cubic KSbF6 was studied in r2SCAN meta-GGA, where its modulus of rigidity (G) equals 9 GPa and its Young's modulus E equals 23 GPa. Within r2SCAN meta-GGA, the Sr-Pt compound Sr3Pt2 (R-3) is found to have a ρ of 7.29 g/cc, an E_compound − E_competing phases of -13 meV per atom, a cohesion energy of 4.16 eV atom⁻¹ and a density of states at the Fermi energy of 0.39 per eV per atom. Within r2SCAN+U, double perovskite Ba2MgMoO6 is found to have a ρ of 6.14 g/cc and an E_compound − E_competing phases of -39 meV per atom. Within r2SCAN+rVV10, bismuth nickel oxide (Bi2NiO4) (P4/ncc) is found to have a magnetization M of 0.00 μB/atom. Mg2BN2Br (P-6m2) was studied in r2SCAN meta-GGA, where its average volume per atom equals 15.8 Å³/atom. Within r2SCAN meta-GGA, the Ni-Zn-Al compound Ni5Zn3Al2 (C2/m) (remark: the magnetic order is undecided) is found to have a max. atomic moment of 0.16 μB, a magnetisation μ0M of 0.07 T, an abs(P(EF)) of 2 % and a ferromagnetic stabilization energy relative to the lowest competing magnetic order of 1 meV per magnetic atom. rubidium scandium fluoride (RbScF4) (Cmcm) was studied in r2SCAN meta-GGA, where its ρ equals 3.23 g/cc, its E_compound − E_competing phases equals 8 meV per atom and its cohesion energy equals 5.26 eV atom⁻¹. Cs2GeAs2 (Ibam) was studied in r2SCAN meta-GGA, where its ρ equals 4.33 g/cc, its E_compound − E_competing phases equals -51 meV per atom and its cohesion energy equals 2.75 eV atom⁻¹.